Calculated properties

* Pt2Se3Te in P3m1, +2% uniaxial strain along [1-100]: HSE06+D3(BJ) density of states within about 0.2 eV of the Fermi level 0.215 states/eV per atom, energy relative to the unstrained cell 3.779 meV/atom, uniaxial stress, positive in tension 3.091 GPa
* MgZr3 intermetallic in I4/mmm: DFT (PBEsol) density of states within about 0.2 eV of the Fermi level 0.777 states/eV per atom, mean Fermi velocity 2.642 10⁵ m/s, Drude plasma energy (mean over directions) 2.500 eV, Drude plasma energy (in the basal plane) 2.597 eV, resistivity times mean free path, ρλ (mean over directions) 27.17 10⁻¹⁶ Ω m², resistivity times mean free path, ρλ (in the basal plane) 25.97 10⁻¹⁶ Ω m²
* Be5Sc intermetallic in P6/mmm: PBEsol+SOC volume 10 Å³ per atom
* LuZn3InO6 in R3m: SevenNet-l3i5+D3(BJ) (machine-learned potential) shear modulus (Hill average) 44.08 GPa, Young's modulus (Hill average) 119.4 GPa, elastic constant C11 223.0 GPa, elastic constant C12 147.6 GPa, elastic constant C13 78.41 GPa, elastic constant C33 197.8 GPa